Calculated properties

DFT (LDA) run on rhombohedral bismuth selenide (remark: doubtful: the gap is so narrow that the bands may be inverted) finished: hole effective mass (harmonic mean over directions) = 0.215 m_e [experiment: hole mass = 0.12 m_e]
MACE-MPA-0 (machine-learned potential) run on CoPt3Ni2 in P4/mmm, tetragonal finished: mean atomic volume = 13.5 Å3/atom
PET-OMat-S+D3(BJ) (machine-learned potential) run on CaCdCl4 in C2/m, monoclinic, 2D slab, 1 layer finished: cleavage energy = 0.19 J m-2
DFT (PBE) run on hcp titanium (11-20) surface, 5.8 Å film (remark: doubtful) finished: electronic DOS in a window of about ±0.2 eV centered on the Fermi energy = 1.191 states/eV per atom